Computed values

| Crystal | Space group | System | Theory | Result | experiment |
|---|---|---|---|---|---|
| Zr2Sm2O5SeS | I4mm, no. 107 | - | r2SCAN meta-GGA | electronic dielectric permittivity εel (r2SCAN meta-GGA) 5.19 | - |
| beta-MoZnO4 | - | - | r2SCAN meta-GGA | ΔHf -1.98 eV/atom | MoZnO4 (P-1): formation enthalpy -1139.7 kJ/mol |
| KSc2PaS4 | R-3m | - | r2SCAN meta-GGA | site magnetic moment (max.) 0.56 Bohr magnetons; saturation magnetisation μ_0M_s 0.00 T; spin polarization ratio at the Fermi energy (absolute value) 0.00 %; magnetic energy difference ΔE = E_other − EFM (lowest-energy other order) -11 meV per magnetic atom | - |
| Ti2V2C3 | C2/m | (201) surface | r2SCAN meta-GGA | electron work function 3.68 eV | - |
| PaLiO3(10-11) | R-3m, no. 166 | - | r²SCAN+rVV10 | specific surface energy 1.08 J m-2 | - |
| CuY2CsSe4 | Cmcm, no. 63 | - | r²SCAN+rVV10 | density 5.33 g cm⁻³; formation energy ΔEcp relative to the most competing phases -4 meV atom⁻¹; cohesive energy 4.81 eV/atom | - |
| Mg8B12O25Te | P-43m, no. 215 | - | r2SCAN meta-GGA | net magnetic moment μ 0.00 μ_B/atom | - |
| Pt3Ni2(100) | P-1, no. 2 | - | r2SCAN meta-GGA | H adsorption energy (r2SCAN) -0.52 eV; S adsorption energy (r2SCAN) -1.67 eV; E_ads(H) − E_ads(S) (r2SCAN) 1.14 eV | - |
| AlMg6Li9O12 | P2/m, no. 10 | - | r2SCAN meta-GGA | density 3.01 g cm⁻³; formation energy ΔEcp relative to the most competing phases 64 meV atom⁻¹; cohesive energy 4.71 eV/atom | - |
| ThTeS | P-62m | - | HSE06 hybrid DFT | calculated min. direct gap 0.59 eV; calculated Eg (with SOC) 0.26 eV | - |
| Sn2Ga4Zn5Mg4O18F2 | I-4, no. 82 | - | r2SCAN meta-GGA | density 5.50 g cm⁻³; cohesive energy 4.63 eV/atom | - |
| NiBF5 | Pnma, no. 62 | - | r²SCAN+U+rVV10 | density 3.46 g cm⁻³; formation energy ΔEcp relative to the most competing phases -7 meV atom⁻¹ | - |